Calculated properties

| Formula | Space group | System | expt. | Functional | Remark | Electron affinity χ [eV] |
|---|---|---|---|---|---|---|
| 6H-plumbous iodide | #156 | two-dimensional crystal, N = 3 layers | - | HSE06@PBE | - | 3.62 |
| In₃GaAlP₅ | #160 | (112̄0) surface plane, 6.1 Å slab | - | r2SCAN | - | 4.67 |
| scheelite-type sodium rhenate(VII) | - | (001) surface plane, 8.7 Å slab | - | optB88-vdW | - | 4.79 |
| Sn₂S₃Se | #44 | (110) surface plane, 15.7 Å slab | - | LAK | - | 5.11 |
| scheelite hafnium germanate | - | (001) surface plane, 7.9 Å slab | - | PBEsol | - | 4.08 |
| W₂MoS₅Se | - | two-dimensional crystal | - | PBE | doubtful | 4.13 |
| CrSiTe3 | - | neutral Cr-on-Si antisite in a sheet, 30-atom cell | - | r2SCAN | doubtful | 5.10 |
| rhombohedral Al4C3 | R-3m | (11-20) surface, 6.7 Å film | - | PBEsol | - | 3.40 |
| MgSn₅O₆ | #25 | two-dimensional crystal, N = 2 layers | - | HSE06@PBE | doubtful | 3.47 |
| GaAlB₂N₄ | #156 | (112̄0) surface plane, 5.8 Å slab | - | optB88-vdW | - | 3.37 |
| indium monoantimonide (InSb) | - | (110) surface plane, 7.0 Å slab | electron affinity = 4.59 eV (single crystal, (110) face, photoelectric threshold minus gap) | TPSS | - | 4.32 |
| NaH | Fm-3m | (110) surface, 10.2 Å film | - | r2SCAN+D3(BJ) | - | 0.89 |
| Cs2GeCl6 | Fm-3m | (111) surface, 22.8 Å film | - | PBE | - | 4.28 |
| zirconium(IV) oxide (ZrO₂) | #29 | (100) surface plane, 7.9 Å slab | ZrO2 (phase not stated): electron affinity = 2.5 eV | PBEsol | - | 3.77 |
| Sn₂SSe | #31 | (100) surface plane, 8.2 Å slab | - | PBE | - | 4.12 |
| PbSnO₂ | #129 | two-dimensional crystal, N = 4 layers | - | LDA | - | 4.14 |